First-principles data

Formula & Space group & Case & lab value & Method & Remark & Enthalpy of formation [eV/atom] \\
\hline
GeO4Sn3 & No. 8 & - & - & r2SCAN+rVV10 & - & -1.25 \\
La2LuO6Sc & No. 123 & - & - & PBE & - & -3.28 \\
InMoS8SiY & No. 119 & - & - & PET-MAD-S 1.6 (machine-learned potential) & - & -0.84 \\
CuO5Zn4 & No. 44 & - & - & PBEsol & - & -1.24 \\
Al2As5In5P2 & No. 160 & - & - & PBEsol & - & -0.25 \\
S2Se2TaW & - & two-dimensional (2D) nanosheet & - & PBEsol & doubtful: it includes the strain energy of another functional's geometry & -0.80 \\
Li2VNbS6 & R-3 & - & - & SevenNet-l3i5 (machine-learned potential) & - & -0.80 \\
Li2AgSb & Fm-3m & - & - & LDA & - & -0.44 \\
W2MoSi6 & Fmmm & - & - & PET-OMAD-S (machine-learned potential) & - & -0.50 \\
S4SnW & No. 187 & - & - & rev-vdW-DF2 & - & -0.49 \\
hexagonal DyH3O3 & No. 176 & - & - & PBE & - & -1.88 \\
Zr2HfO6 & Immm & - & - & SevenNet-0 (machine-learned potential) & - & -3.38 \\
Mo2NbTa & No. 47 & - & - & LDA & - & -0.10 \\
AsO8SbTa2 & No. 1 & - & - & LDA & - & -2.48 \\
Mg3O4Zn & No. 221 & - & - & MACE-MPA-0 (machine-learned potential) & - & -2.49 \\
In3Ga2P3As2 & Imm2 & - & - & LDA & - & -0.25 \\
Hf5Si3 & No. 193 & - & formation enthalpy -559 kJ/mol (298 K) & WC & doubtful: it includes the strain energy of another functional's geometry & -0.78 \\
Heusler AlNi2Ti & - & - & - & PBEsol & - & -0.64 \\
Na6S5O & P3 & - & - & MACE-MPA-0 (machine-learned potential) & - & -0.92 \\
wurtzite ZnSe & P63mc & - & ZnSe (zincblende, F-43m): formation enthalpy -163.2 kJ/mol (300 K) & PET-MAD-S 1.6 (machine-learned potential) & doubtful: it includes the strain energy of another functional's geometry & -0.87 \\
Hg3MgS2Te2 & No. 156 & - & - & PET-OMAD-S (machine-learned potential) & - & -0.41 \\
Dy7Eu4In9Ni4 & No. 65 & - & - & PBE+U & - & -0.44 \\
MgO3Pb & No. 161 & - & - & PBEsol & - & -1.66 \\
Ba2SbI & P3m1 & - & - & PBEsol & - & -1.39 \\
Al2CuZr & No. 129 & - & - & PET-OMat-S (machine-learned potential) & - & -0.31 \\
simple cubic barium bismuthate & - & starting from the Pm-3m structure & - & MACE-MPA-0 (machine-learned potential) & - & -1.96 \\
TaSbO5 & I4mm & - & - & LDA & doubtful: it includes the strain energy of another functional's geometry & -2.17 \\
In2NP & No. 187 & - & - & LDA & - & 0.47 \\
TaTiC2 & P4/mmm & - & - & PBE & - & -0.83 \\
rock-salt HfN & Fm-3m & - & formation enthalpy -373.6 kJ/mol (cubic, 298 K) & PW91 & - & -1.80 \\
Hf4S5Se2Te & No. 8 & - & - & PET-MAD-S 1.6 (machine-learned potential) & - & -1.65 \\
Cd2SeTe & No. 156 & - & - & SCAN & doubtful: it includes the strain energy of another functional's geometry & -0.57 \\